First-principles data

We ran r2SCAN on orthorhombic TaMn₂B₄ in Immm and found that its formation energy per atom is -0.60 eV per atom.

When rhombohedral Li₃BO in R3̄m is calculated with r2SCAN, the formation energy per atom is -1.17 eV per atom.

We ran r²SCAN+U on tetragonal CaV₄O₉ in P4/n and found that its formation energy per atom is -2.66 eV per atom.

When WTeSe in C2/m is calculated with HSE06+D3, the formation energy per atom is -0.36 eV per atom.

When monoclinic MgGa₂Al₄SiN₈ in Pm is calculated with r²SCAN+rVV10, the formation energy per atom is -1.32 eV per atom.

We ran r2SCAN on monoclinic Ti₂V₃C₅ in C2/m and found that its formation energy per atom is -0.72 eV per atom.

We ran r2SCAN on trigonal HfNb₆Mo₅ in P3̄m1 and found that its formation energy per atom is -0.09 eV per atom.

When Zr2Nb4In in Cmmm is calculated with r²SCAN+rVV10, the formation energy per atom is -0.07 eV per atom.